Computed values

| Crystal | Symmetry | Functional | Remark | Result |
|---|---|---|---|---|
| cubic F₃Ge | Fm3̄m, #225 | r²SCAN | - | rate of change of the band gap with pressure -67.5 meV/GPa; calculated ∂Eg/∂(ln V) 4.69 eV; calculated slope of the minimum direct gap vs. ln(V/V0) 4.50 eV; bulk modulus (K) 69.5 GPa |
| triclinic C₂₅H₃₄O₃ | P1, #1 | r2SCAN+rVV10 | - | rate of change of the band gap with pressure -91.5 meV/GPa; calculated ∂Eg/∂(ln V) 0.97 eV; calculated slope of the minimum direct gap vs. ln(V/V0) 1.02 eV; bulk modulus (K) 10.6 GPa |
| tetragonal Ba₂O₆Sc₂Sr | I4/mmm, #139 | r²SCAN | - | rate of change of the band gap with pressure 13.4 meV/GPa; calculated ∂Eg/∂(ln V) -1.41 eV; calculated slope of the minimum direct gap vs. ln(V/V0) -1.41 eV; bulk modulus (K) 105 GPa |
| cubic B₁₂H₂₀N₂ | Fm3̄, #202 | r2SCAN+rVV10 | - | rate of change of the band gap with pressure 121 meV/GPa; calculated ∂Eg/∂(ln V) -1.80 eV; calculated slope of the minimum direct gap vs. ln(V/V0) -2.67 eV; bulk modulus (K) 14.9 GPa |
| monoclinic AgAlO₈Se₂ | C2/m, #12 | r²SCAN | - | rate of change of the band gap with pressure 16.8 meV/GPa; calculated ∂Eg/∂(ln V) -0.62 eV; bulk modulus (K) 36.6 GPa |
| hexagonal DyK₃O₇Si₂ | P6₃/mcm, #193 | r²SCAN | 4f levels left out | rate of change of the band gap with pressure 27.4 meV/GPa; calculated ∂Eg/∂(ln V) -2.67 eV; calculated slope of the minimum direct gap vs. ln(V/V0) -2.67 eV; bulk modulus (K) 97.2 GPa |
| Tutton salt Rb₂Cu(SO₄)₂·6H₂O | - | r²SCAN | - | rate of change of the band gap with pressure -66.5 meV/GPa; calculated ∂Eg/∂(ln V) 1.77 eV; calculated slope of the minimum direct gap vs. ln(V/V0) 1.77 eV; bulk modulus (K) 26.6 GPa |
| CuMg2IrO6 | P1 | r²SCAN | - | rate of change of the band gap with pressure -17.9 meV/GPa; calculated ∂Eg/∂(ln V) 2.62 eV; calculated slope of the minimum direct gap vs. ln(V/V0) 3.29 eV; log-log slope of magnetic moment versus volume 0.68; bulk modulus (K) 147 GPa |